Nb3SBr7 (space group P3m1) / r2SCAN+rVV10 / energy of exfoliation 18.0 meV/Å² / layer exfoliation energy (ΔE_exf) 72 meV per atom / vacuum level shift ΔE_vac across the layer 0.92 eV / layer thickness between outermost atomic planes 3.44 Å / lattice strain on going from bulk to free-standing monolayer 0.0 %
ReOF2 (space group C2/m, no. 12) / r2SCAN+rVV10 / energy of exfoliation 18.0 meV/Å² / layer exfoliation energy (ΔE_exf) 45 meV per atom / density of states D(E_F) of the free-standing layer 0.15 per eV per atom / single-layer work function Φ 7.17 eV / layer thickness between outermost atomic planes 4.57 Å
Ta2VS6 (space group Cm, no. 8) / r2SCAN+rVV10 / energy of exfoliation 21.6 meV/Å² / layer exfoliation energy (ΔE_exf) 68 meV per atom / monolayer ionization energy 6.42 eV
Co2PtSe6 (space group C2/m, no. 12) / r2SCAN+rVV10 / energy of exfoliation 25.9 meV/Å² / layer exfoliation energy (ΔE_exf) 92 meV per atom / exfoliation energy from a more stable stacking 33.1 meV/Å² / density of states D(E_F) of the free-standing layer 0.37 per eV per atom / single-layer work function Φ 5.60 eV
Sb2Te3 (space group R-3m, no. 166) / r2SCAN+rVV10 / energy of exfoliation 20.1 meV/Å² / layer exfoliation energy (ΔE_exf) 64 meV per atom / monolayer ionization energy 5.10 eV
FeSe (space group P4/nmm, no. 129) / r2SCAN+rVV10 / energy of exfoliation 20.0 meV/Å² / layer exfoliation energy (ΔE_exf) 76 meV per atom / monolayer ionization energy 4.93 eV / E_vac − E_CBM (monolayer) 4.25 eV / layer thickness between outermost atomic planes 2.88 Å
Pt2SnS6 (space group C2/m, no. 12) / r2SCAN+rVV10 / energy of exfoliation 19.4 meV/Å² / layer exfoliation energy (ΔE_exf) 71 meV per atom / monolayer ionization energy 6.45 eV
Nb2PtSe4S2 (space group C2/m, no. 12) / r2SCAN+rVV10 / energy of exfoliation 23.6 meV/Å² / layer exfoliation energy (ΔE_exf) 82 meV per atom / density of states D(E_F) of the free-standing layer 0.15 per eV per atom / monolayer band overlap 0.70 eV / single-layer work function Φ 5.40 eV
BaSrRhCu (space group R3m, no. 160) / r2SCAN+rVV10 / energy of exfoliation 41.5 meV/Å² / layer exfoliation energy (ΔE_exf) 166 meV per atom / density of states D(E_F) of the free-standing layer 0.84 per eV per atom / vacuum level shift ΔE_vac across the layer 0.05 eV / net magnetisation M of the isolated layer 0.58 μB per formula unit
Sr4Pd (space group I4/mmm) / r2SCAN+rVV10 / energy of exfoliation 64.5 meV/Å² / layer exfoliation energy (ΔE_exf) 475 meV per atom / single-layer work function Φ 2.55 eV / layer thickness between outermost atomic planes 5.95 Å / lattice strain on going from bulk to free-standing monolayer -2.7 %
ScSe3 (space group Cmcm, no. 63) / r2SCAN+rVV10 / energy of exfoliation 24.6 meV/Å² / layer exfoliation energy (ΔE_exf) 44 meV per atom / density of states D(E_F) of the free-standing layer 0.16 per eV per atom / single-layer work function Φ 5.29 eV / layer thickness between outermost atomic planes 8.16 Å
Hf2CBrCl (space group P3m1, no. 156) / r2SCAN+rVV10 / energy of exfoliation 18.9 meV/Å² / layer exfoliation energy (ΔE_exf) 38 meV per atom / density of states D(E_F) of the free-standing layer 0.22 per eV per atom / monolayer band overlap 0.53 eV / vacuum level shift ΔE_vac across the layer 0.25 eV
In3TeSe3 (space group R-3, no. 148) / r2SCAN+rVV10 / energy of exfoliation 17.9 meV/Å² / layer exfoliation energy (ΔE_exf) 54 meV per atom / monolayer ionization energy 4.99 eV
VS2 (space group P63/mmc, no. 194) / r2SCAN+rVV10 / energy of exfoliation 21.5 meV/Å² / layer exfoliation energy (ΔE_exf) 63 meV per atom / exfoliation energy from a more stable stacking 21.7 meV/Å² / monolayer ionization energy 6.30 eV
CdS2O6F2 (space group P-3, no. 147) / r2SCAN+rVV10 / energy of exfoliation 11.3 meV/Å² / layer exfoliation energy (ΔE_exf) 23 meV per atom / monolayer ionization energy 8.33 eV / E_vac − E_CBM (monolayer) 2.87 eV
GeIBr (space group P3m1, no. 156) / r2SCAN+rVV10 / energy of exfoliation 13.5 meV/Å² / layer exfoliation energy (ΔE_exf) 66 meV per atom / vacuum level shift ΔE_vac across the layer 0.45 eV
InCrSnF6 (space group P3m1, no. 156) / r2SCAN+U+rVV10 / energy of exfoliation 22.7 meV/Å² / layer exfoliation energy (ΔE_exf) 72 meV per atom / interlayer binding energy without relaxation of the isolated layer 34.7 meV/Å² / vacuum level shift ΔE_vac across the layer 1.75 eV
Hf2GaTe (space group Cmcm, no. 63) / r2SCAN+rVV10 / energy of exfoliation 32.0 meV/Å² / layer exfoliation energy (ΔE_exf) 56 meV per atom / density of states D(E_F) of the free-standing layer 0.26 per eV per atom / single-layer work function Φ 3.78 eV / layer thickness between outermost atomic planes 9.38 Å
AuAlTe (space group C2/m, no. 12) / r2SCAN+rVV10 / energy of exfoliation 20.3 meV/Å² / layer exfoliation energy (ΔE_exf) 82 meV per atom / interlayer binding energy without relaxation of the isolated layer 24.6 meV/Å²
ScGeSe3 (space group Cmc21) / r2SCAN+rVV10 / energy of exfoliation 17.3 meV/Å² / layer exfoliation energy (ΔE_exf) 44 meV per atom / exfoliation energy from a more stable stacking 18.3 meV/Å² / density of states D(E_F) of the free-standing layer 0.22 per eV per atom / single-layer work function Φ 5.76 eV
GeP2S6 (space group R3) / r2SCAN+rVV10 / energy of exfoliation 17.3 meV/Å² / layer exfoliation energy (ΔE_exf) 58 meV per atom / monolayer ionization energy 6.47 eV / E_vac − E_CBM (monolayer) 5.11 eV / layer thickness between outermost atomic planes 3.19 Å
NiFeTe2 (space group P-4m2, no. 115) / r2SCAN+rVV10 / energy of exfoliation 25.6 meV/Å² / layer exfoliation energy (ΔE_exf) 92 meV per atom / density of states D(E_F) of the free-standing layer 0.60 per eV per atom / single-layer work function Φ 4.74 eV / net magnetisation M of the isolated layer 0.70 μB per formula unit
BaIrB (space group P4/nmm, no. 129) / r2SCAN+rVV10 / energy of exfoliation 43.9 meV/Å² / layer exfoliation energy (ΔE_exf) 113 meV per atom / density of states D(E_F) of the free-standing layer 0.38 per eV per atom / single-layer work function Φ 2.75 eV / layer thickness between outermost atomic planes 5.40 Å
C24H16Cd2N18 (space group P-1) / r2SCAN+rVV10 / energy of exfoliation 15.2 meV/Å² / layer exfoliation energy (ΔE_exf) 17 meV per atom / monolayer ionization energy 4.90 eV / E_vac − E_CBM (monolayer) 3.10 eV
MnSeF (space group P3m1, no. 156) / r2SCAN+rVV10 / energy of exfoliation 17.9 meV/Å² / layer exfoliation energy (ΔE_exf) 59 meV per atom / exfoliation energy from a more stable stacking 19.6 meV/Å² / density of states D(E_F) of the free-standing layer 0.33 per eV per atom
VPS4 (space group C2/m, no. 12) / r2SCAN+rVV10 / energy of exfoliation 20.4 meV/Å² / layer exfoliation energy (ΔE_exf) 66 meV per atom / monolayer ionization energy 5.97 eV / E_vac − E_CBM (monolayer) 5.62 eV
AlSCl (space group Pca21, no. 29) / r2SCAN+rVV10 / energy of exfoliation 12.1 meV/Å² / layer exfoliation energy (ΔE_exf) 38 meV per atom / monolayer ionization energy 8.39 eV / E_vac − E_CBM (monolayer) 3.24 eV
TaTeSe (space group P3m1, no. 156) / r2SCAN+rVV10 / energy of exfoliation 24.5 meV/Å² / layer exfoliation energy (ΔE_exf) 91 meV per atom / density of states D(E_F) of the free-standing layer 0.59 per eV per atom / vacuum level shift ΔE_vac across the layer 0.48 eV / net magnetisation M of the isolated layer 0.42 μB per formula unit
HgReO4 (space group P21/c, no. 14) / r2SCAN+rVV10 / energy of exfoliation 36.1 meV/Å² / layer exfoliation energy (ΔE_exf) 116 meV per atom / interlayer binding energy without relaxation of the isolated layer 44.3 meV/Å²
C14H12CoF2O6 (space group P21/c) / r2SCAN+rVV10 / energy of exfoliation 12.9 meV/Å² / layer exfoliation energy (ΔE_exf) 9 meV per atom / monolayer ionization energy 5.33 eV / E_vac − E_CBM (monolayer) 3.57 eV / net magnetisation M of the isolated layer 3 μB per formula unit
TaVTe3 (space group C2/m, no. 12) / r2SCAN+rVV10 / energy of exfoliation 22.0 meV/Å² / layer exfoliation energy (ΔE_exf) 78 meV per atom / single-layer work function Φ 4.69 eV / layer thickness between outermost atomic planes 5.01 Å / bulk interlayer spacing 7.31 Å
Ca2IrAl (space group R3m, no. 160) / r2SCAN+rVV10 / energy of exfoliation 41.3 meV/Å² / layer exfoliation energy (ΔE_exf) 158 meV per atom / density of states D(E_F) of the free-standing layer 0.57 per eV per atom / single-layer work function Φ 2.84 eV / layer thickness between outermost atomic planes 3.74 Å